{"compound": "bixbyite In2O3", "space_group": "Ia-3", "system": "N replacing O, charge +3, spin 1, about C1 symmetry, nucleus: In with 5 O at 2.09 to 2.17 Å, 2.58 Å from the atom with the most spin", "method": "DD-PBE0 on HSE06 geometries", "quadrupolar coupling constant CQ of ¹¹⁵In [MHz]": 210, "atomic spin population (Voronoi partitioning) [electrons]": 0.013}
{"compound": "monoclinic ZnGaInO4", "space_group": "P2/m", "system": "Al–F complex (Al_{Ga}–F_{i}), Ga and Zn ordered in rows, charge +2, spin 3/2, about C1 symmetry, nucleus: In with 6 O at 2.13 to 2.27 Å, 3.31 Å from the atom with the most spin", "method": "HSE06", "remark": "the sign means little, as η is near 1", "quadrupolar coupling constant CQ of ¹¹⁵In [MHz]": -148, "asymmetry of the EFG tensor": 0.99}